Calculated properties

ordered Ge$_{0.25}$Si$_{0.75}$O$_2$ (Cmmm), substitutional gallium impurity at the silicon site (GaSi) (site 1 of 2), substituted fraction x = 1/6 by GGA-PBE (remark: doubtful: it includes the strain energy of another functional's geometry) => substitution energy E$_{sub}$ 4.14 eV
Mg$_2$SnCdSe$_4$ (P4/mmm), substitutional aluminum impurity at the cadmium site (AlCd), substituted fraction x = 1/4 by GGA-PBEsol => electronic density of states near the Fermi level (within about 0.4 eV) 0.110 states/eV per atom